Y2Rh2Al (space group C2/c) by r2SCAN -> net spin moment 0.00 μ_B/atom